Relaxed structures from a DFT study of Sc on Si's site at the threading edge (a-type) dislocation in SiC (P63mc)

They can include metastable forms and reference structures, such as a clean host or a free molecule. Learned potentials proposed many of the starting structures, and made any amorphous part.

The defect in the perfect supercell (C240ScSi239, charge +1, net moment 2 μB), relaxed in r2SCAN:
480
Lattice="15.3883 -15.992 0 15.3883 15.992 0 0 0 10.0766" pbc="T T T"
Si 13.818 -13.295 0.003
Si 16.952 -13.256 0.016
Si 12.3 -10.637 0.002
Si 18.474 -10.629 0.002
Si 10.769 -7.987 -0.001
Si 3.151 -0.016 0.016
Si 6.187 -0.009 0.002
Si 24.594 -0.003 0.001
Si 27.654 0.005 0.001
Si 4.633 2.674 -0.001
Si 26.149 2.67 -0.001
Si 24.618 5.335 -0.001
Si 20.01 7.987 -0.001
Si 12.294 10.641 0.001
Si 18.48 10.639 0.001
Si 13.833 13.288 0
Si 16.935 13.282 0.002
C 13.847 -13.321 1.891
C 16.929 -13.319 1.893
C 12.308 -10.654 1.888
C 15.387 -10.656 1.885
C 18.468 -10.653 1.887
C 7.695 -7.997 1.887
C 10.771 -7.993 1.887
C 13.849 -7.992 1.886
C 16.926 -7.992 1.886
C 20.005 -7.992 1.886
C 6.158 -5.334 1.886
C 9.234 -5.331 1.886
C 12.311 -5.329 1.886
C 15.387 -5.328 1.886
C 18.464 -5.329 1.886
C 21.541 -5.33 1.886
C 24.617 -5.333 1.886
C 4.621 -2.67 1.885
C 7.697 -2.668 1.886
C 10.773 -2.666 1.886
C 13.849 -2.664 1.886
C 16.925 -2.664 1.886
C 20.002 -2.665 1.886
C 23.078 -2.667 1.886
C 26.154 -2.669 1.884
C 3.085 -0.004 1.893
C 6.164 -0.003 1.887
C 9.237 -0.001 1.886
C 12.312 0 1.886
C 15.388 0 1.886
C 18.463 0 1.886
C 21.538 -0.001 1.887
C 24.612 -0.003 1.888
C 27.692 -0.002 1.89
C 4.62 2.667 1.885
C 7.697 2.664 1.886
C 10.773 2.664 1.886
C 13.849 2.665 1.886
C 16.926 2.664 1.886
C 20.003 2.664 1.887
C 23.08 2.664 1.887
C 26.157 2.666 1.887
C 6.156 5.332 1.886
C 9.232 5.329 1.886
C 12.31 5.329 1.886
C 15.388 5.329 1.886
C 18.466 5.328 1.887
C 21.544 5.328 1.887
C 24.62 5.331 1.887
C 7.692 7.996 1.886
C 10.768 7.992 1.887
C 13.848 7.992 1.887
C 16.927 7.992 1.887
C 20.007 7.991 1.887
C 12.304 10.654 1.888
C 15.387 10.656 1.887
C 18.471 10.653 1.888
C 13.845 13.321 1.89
C 16.931 13.32 1.891
C 0.003 0.001 1.997
Si 15.384 -14.225 2.532
Si 13.847 -11.543 2.518
Si 16.927 -11.537 2.519
Si 9.233 -8.884 2.518
Si 12.309 -8.878 2.52
Si 15.387 -8.878 2.518
Si 18.466 -8.876 2.519
Si 21.543 -8.882 2.518
Si 7.697 -6.221 2.518
Si 10.773 -6.217 2.518
Si 13.85 -6.215 2.518
Si 16.926 -6.214 2.518
Si 20.003 -6.215 2.518
Si 23.079 -6.219 2.518
Si 6.16 -3.558 2.517
Si 9.236 -3.555 2.518
Si 12.312 -3.552 2.518
Si 15.388 -3.551 2.518
Si 18.464 -3.552 2.518
Si 21.54 -3.553 2.518
Si 24.616 -3.556 2.517
Si 1.528 -0.888 2.531
Si 4.627 -0.895 2.519
Si 7.702 -0.892 2.519
Si 10.776 -0.889 2.518
Si 13.85 -0.888 2.518
Si 16.926 -0.888 2.518
Si 20.001 -0.888 2.518
Si 23.076 -0.89 2.519
Si 26.153 -0.891 2.517
Si 29.246 -0.884 2.526
Si 3.083 1.779 2.516
Si 6.16 1.776 2.517
Si 9.236 1.776 2.518
Si 12.312 1.777 2.518
Si 15.388 1.777 2.518
Si 18.464 1.776 2.518
Si 21.541 1.776 2.518
Si 24.618 1.776 2.518
Si 27.695 1.777 2.518
Si 4.618 4.447 2.517
Si 7.695 4.442 2.517
Si 10.771 4.441 2.518
Si 13.849 4.441 2.518
Si 16.927 4.441 2.518
Si 20.004 4.441 2.518
Si 23.082 4.441 2.518
Si 26.159 4.444 2.518
Si 9.23 7.106 2.518
Si 12.308 7.106 2.518
Si 15.387 7.105 2.518
Si 18.467 7.105 2.518
Si 21.545 7.105 2.518
Si 10.766 9.769 2.519
Si 13.846 9.77 2.518
Si 16.928 9.769 2.518
Si 20.009 9.768 2.52
Si 12.305 12.434 2.517
Si 15.386 12.434 2.518
Si 18.47 12.432 2.517
C 15.388 -14.203 4.435
C 13.848 -11.54 4.41
C 16.928 -11.538 4.409
C 9.234 -8.885 4.412
C 12.31 -8.88 4.412
C 15.388 -8.879 4.412
C 18.466 -8.879 4.412
C 21.542 -8.884 4.412
C 7.697 -6.221 4.412
C 10.773 -6.218 4.412
C 13.849 -6.216 4.412
C 16.926 -6.216 4.412
C 20.003 -6.217 4.412
C 23.078 -6.221 4.412
C 6.16 -3.558 4.411
C 9.236 -3.555 4.412
C 12.312 -3.553 4.412
C 15.388 -3.553 4.412
C 18.464 -3.553 4.412
C 21.54 -3.554 4.412
C 24.615 -3.557 4.411
C 1.55 -0.896 4.434
C 4.628 -0.895 4.409
C 7.7 -0.891 4.412
C 10.775 -0.889 4.412
C 13.85 -0.888 4.412
C 16.926 -0.888 4.412
C 20.001 -0.889 4.412
C 23.076 -0.891 4.412
C 26.151 -0.893 4.408
C 29.228 -0.895 4.434
C 3.079 1.776 4.41
C 6.157 1.775 4.411
C 9.234 1.775 4.412
C 12.311 1.776 4.412
C 15.388 1.776 4.412
C 18.465 1.776 4.412
C 21.542 1.776 4.412
C 24.62 1.776 4.412
C 27.698 1.777 4.412
C 4.616 4.443 4.411
C 7.693 4.441 4.411
C 10.771 4.441 4.412
C 13.849 4.441 4.412
C 16.927 4.441 4.412
C 20.005 4.441 4.412
C 23.083 4.441 4.412
C 26.16 4.442 4.413
C 9.23 7.105 4.412
C 12.309 7.106 4.412
C 15.387 7.106 4.412
C 18.466 7.105 4.412
C 21.546 7.105 4.412
C 10.766 9.769 4.412
C 13.847 9.77 4.412
C 16.927 9.77 4.413
C 20.009 9.768 4.412
C 12.302 12.432 4.409
C 15.388 12.436 4.412
C 18.474 12.43 4.409
Si 13.846 -13.317 5.033
Si 16.928 -13.314 5.025
Si 12.308 -10.657 5.035
Si 15.386 -10.654 5.035
Si 18.468 -10.654 5.033
Si 7.695 -7.998 5.037
Si 10.771 -7.994 5.036
Si 13.848 -7.992 5.036
Si 16.927 -7.991 5.036
Si 20.005 -7.992 5.036
Si 6.158 -5.336 5.036
Si 9.234 -5.332 5.036
Si 12.311 -5.329 5.036
Si 15.388 -5.328 5.036
Si 18.464 -5.329 5.036
Si 21.541 -5.33 5.036
Si 24.617 -5.334 5.036
Si 4.622 -2.673 5.035
Si 7.698 -2.669 5.036
Si 10.774 -2.666 5.036
Si 13.85 -2.665 5.036
Si 16.926 -2.665 5.036
Si 20.002 -2.666 5.036
Si 23.077 -2.667 5.036
Si 26.153 -2.67 5.035
Si -0.001 -0.002 5.046
Si 3.09 -0.008 5.025
Si 6.163 -0.003 5.033
Si 9.238 -0.002 5.036
Si 12.313 -0.001 5.036
Si 15.388 0 5.036
Si 18.463 -0.001 5.036
Si 21.539 -0.002 5.036
Si 24.615 -0.003 5.035
Si 27.687 -0.006 5.032
Si 4.619 2.666 5.033
Si 7.697 2.664 5.035
Si 10.773 2.664 5.036
Si 13.85 2.664 5.036
Si 16.926 2.664 5.036
Si 20.003 2.663 5.036
Si 23.081 2.663 5.036
Si 26.158 2.664 5.037
Si 6.156 5.332 5.035
Si 9.233 5.329 5.035
Si 12.31 5.329 5.036
Si 15.388 5.328 5.036
Si 18.465 5.328 5.036
Si 21.543 5.328 5.036
Si 24.62 5.33 5.036
Si 7.692 7.995 5.036
Si 10.769 7.992 5.036
Si 13.848 7.993 5.036
Si 16.927 7.992 5.036
Si 20.006 7.991 5.036
Si 12.306 10.656 5.035
Si 15.387 10.658 5.037
Si 18.469 10.654 5.035
Si 13.839 13.318 5.032
Si 16.935 13.316 5.033
C 13.844 -13.306 6.914
C 16.934 -13.3 6.908
C 12.307 -10.653 6.923
C 15.388 -10.654 6.924
C 18.469 -10.651 6.921
C 7.695 -7.997 6.925
C 10.771 -7.992 6.924
C 13.849 -7.992 6.924
C 16.927 -7.991 6.924
C 20.005 -7.991 6.924
C 6.159 -5.334 6.924
C 9.234 -5.33 6.924
C 12.311 -5.329 6.924
C 15.388 -5.328 6.924
C 18.464 -5.329 6.924
C 21.541 -5.33 6.924
C 24.617 -5.333 6.924
C 4.623 -2.67 6.924
C 7.698 -2.667 6.924
C 10.774 -2.666 6.924
C 13.85 -2.665 6.924
C 16.926 -2.664 6.924
C 20.002 -2.665 6.924
C 23.077 -2.667 6.924
C 26.153 -2.669 6.924
C 3.105 -0.009 6.908
C 6.166 -0.003 6.921
C 9.238 -0.001 6.923
C 12.312 0 6.924
C 15.388 0 6.924
C 18.463 0 6.924
C 21.538 -0.001 6.924
C 24.612 -0.002 6.923
C 27.679 -0.007 6.912
C 4.621 2.667 6.924
C 7.697 2.665 6.923
C 10.773 2.664 6.924
C 13.849 2.664 6.924
C 16.926 2.664 6.924
C 20.003 2.664 6.925
C 23.08 2.664 6.925
C 26.157 2.666 6.927
C 6.156 5.332 6.924
C 9.232 5.329 6.924
C 12.31 5.329 6.924
C 15.388 5.329 6.924
C 18.466 5.328 6.925
C 21.544 5.329 6.924
C 24.62 5.331 6.925
C 7.692 7.996 6.924
C 10.768 7.992 6.924
C 13.848 7.992 6.925
C 16.927 7.992 6.925
C 20.007 7.991 6.924
C 12.304 10.654 6.923
C 15.387 10.657 6.927
C 18.471 10.652 6.923
C 13.834 13.312 6.912
C 16.942 13.31 6.914
C 0.002 0.001 6.991
Si 15.385 -12.43 7.549
Si 3.083 -1.786 7.549
Si 1.594 0.919 7.504
Si 29.182 0.917 7.546
Si 15.387 14.151 7.548
Si 12.301 -12.427 7.559
Si 18.477 -12.423 7.55
Si 10.767 -9.768 7.556
Si 13.846 -9.767 7.556
Si 16.928 -9.766 7.555
Si 20.009 -9.765 7.554
Si 9.232 -7.107 7.556
Si 12.31 -7.105 7.556
Si 15.388 -7.104 7.556
Si 18.466 -7.104 7.556
Si 21.544 -7.105 7.555
Si 4.62 -4.45 7.555
Si 7.696 -4.445 7.556
Si 10.773 -4.442 7.556
Si 13.849 -4.441 7.556
Si 16.926 -4.44 7.556
Si 20.003 -4.441 7.556
Si 23.079 -4.443 7.556
Si 26.155 -4.448 7.556
Si 6.162 -1.781 7.554
Si 9.237 -1.778 7.556
Si 12.312 -1.777 7.556
Si 15.388 -1.777 7.556
Si 18.463 -1.777 7.556
Si 21.539 -1.778 7.556
Si 24.614 -1.779 7.556
Si 27.691 -1.782 7.553
Si 4.636 0.889 7.55
Si 7.703 0.888 7.554
Si 10.776 0.888 7.555
Si 13.85 0.888 7.556
Si 16.925 0.888 7.556
Si 20 0.887 7.556
Si 23.074 0.887 7.556
Si 26.144 0.887 7.56
Si 6.162 3.556 7.554
Si 9.236 3.553 7.555
Si 12.312 3.552 7.556
Si 15.388 3.552 7.556
Si 18.464 3.551 7.556
Si 21.541 3.552 7.556
Si 24.616 3.554 7.557
Si 7.696 6.22 7.555
Si 10.771 6.216 7.556
Si 13.849 6.215 7.556
Si 16.926 6.215 7.556
Si 20.005 6.214 7.556
Si 23.081 6.218 7.556
Si 9.231 8.882 7.556
Si 12.307 8.877 7.556
Si 15.387 8.878 7.557
Si 18.468 8.875 7.556
Si 21.544 8.88 7.556
Si 13.841 11.536 7.56
Si 16.933 11.534 7.559
C 15.386 -12.434 9.448
C 18.497 -12.399 9.446
C 10.763 -9.76 9.45
C 13.847 -9.765 9.45
C 16.927 -9.765 9.45
C 20.013 -9.76 9.448
C 18.466 -7.104 9.45
C 21.544 -7.104 9.45
C 4.621 -4.45 9.45
C 7.697 -4.444 9.45
C 23.078 -4.443 9.45
C 26.153 -4.448 9.45
C 3.08 -1.783 9.448
C 6.162 -1.781 9.45
C 9.236 -1.778 9.45
C 12.312 -1.776 9.45
C 24.612 -1.78 9.45
C 27.692 -1.78 9.448
C 4.666 0.894 9.446
C 7.709 0.889 9.448
C 10.777 0.888 9.45
C 13.85 0.888 9.45
C 16.924 0.888 9.45
C 19.997 0.888 9.45
C 23.064 0.889 9.45
C 29.026 1.005 9.381
C 1.835 1.058 9.351
C 6.165 3.559 9.449
C 9.236 3.553 9.449
C 12.312 3.552 9.45
C 15.388 3.552 9.45
C 18.464 3.552 9.45
C 7.696 6.221 9.449
C 10.77 6.214 9.45
C 13.849 6.214 9.45
C 9.231 8.882 9.45
C 12.303 8.869 9.449
C 18.472 8.867 9.45
C 15.384 13.981 9.383
C 12.286 -12.4 9.452
C 9.231 -7.104 9.45
C 12.309 -7.104 9.45
C 15.387 -7.102 9.45
C 10.773 -4.441 9.45
C 13.849 -4.44 9.45
C 16.926 -4.44 9.45
C 20.002 -4.441 9.45
C 15.387 -1.776 9.45
C 18.463 -1.776 9.45
C 21.538 -1.778 9.45
C 26.111 0.889 9.453
C 21.54 3.552 9.45
C 24.612 3.558 9.45
C 16.927 6.214 9.45
C 20.006 6.213 9.45
C 23.08 6.219 9.45
C 15.388 8.873 9.45
C 21.545 8.881 9.45
C 13.826 11.509 9.453
C 16.948 11.507 9.452
Sc 0.039 0.028 9.92
Si 15.386 -10.648 10.075
Si 7.695 -7.996 10.075
Si 13.849 -7.988 10.075
Si 16.926 -7.987 10.075
Si 20.007 -7.985 10.075
Si 6.16 -5.335 10.075
Si 9.235 -5.329 10.075
Si 12.311 -5.327 10.075
Si 15.388 -5.326 10.075
Si 18.464 -5.327 10.075
Si 21.541 -5.328 10.075
Si 24.615 -5.332 10.075
Si 4.625 -2.675 10.074
Si 7.7 -2.669 10.075
Si 10.775 -2.665 10.075
Si 13.85 -2.663 10.075
Si 16.926 -2.663 10.075
Si 20.001 -2.665 10.075
Si 23.076 -2.667 10.075
Si 26.151 -2.669 10.074
Si 9.244 -0.002 10.075
Si 12.314 0 10.075
Si 15.388 0.001 10.075
Si 18.462 0 10.075
Si 21.532 -0.001 10.075
Si 7.702 2.666 10.075
Si 10.775 2.665 10.075
Si 13.85 2.665 10.075
Si 16.926 2.664 10.075
Si 20.002 2.664 10.075
Si 23.076 2.665 10.075
Si 6.16 5.337 10.075
Si 9.233 5.33 10.075
Si 12.31 5.328 10.075
Si 15.388 5.328 10.075
Si 18.466 5.328 10.075
Si 21.544 5.328 10.075
Si 7.693 7.998 10.075
Si 10.766 7.989 10.075
Si 13.846 7.99 10.075
Si 16.928 7.989 10.075
Si 15.386 10.649 10.075
